First-principles data

## GeSe₂ in Fdd2
PBE results
cell parameter a: 11.73 Å
length of lattice vector b: 24.15 Å
lattice parameter c: 8.594 Å
theoretical density: 3.775 g/cm3
mean nearest-neighbour (NN) spacing: 2.396 Å
shortest nearest-neighbor distance: 2.395 Å
measured: GeSe2 (amorphous): density = 4.16 g/cm³ (293 K)

## ordered Sn₀.₅Si₀.₅C in I4̄2d
rev-vdW-DF2 results
remark: doubtful: it includes the strain energy of another functional's geometry
formation energy: 0.3 eV per atom